First-principles data

compound & symmetry & case & method & work function [eV] \\
\hline
Sc4Rh3Ir(101) & I4/mmm & - & DFT-r2SCAN & 3.59 \\
MgAgAl(110) & Cmcm & another cut & DFT-r2SCAN & 4.30 \\
delta-ZrH2 & Fm-3m & (331) surface & DFT-r2SCAN & 3.25 \\
Sm3Ni2B2N3(110) & I4/mmm & no spin & DFT-r2SCAN & 2.83 \\
Lu2BC2 & I4/mmm & (110) surface & DFT-PBEsol & 3.02 \\
V3N & Cmc21 & (010) surface & DFT-r2SCAN & 4.19 \\
K4NaAlP2(010) & Ibam & - & DFT-r2SCAN & 2.53 \\
SrPd2Sn(10-14) & R-3m & - & DFT-PBEsol & 2.61 \\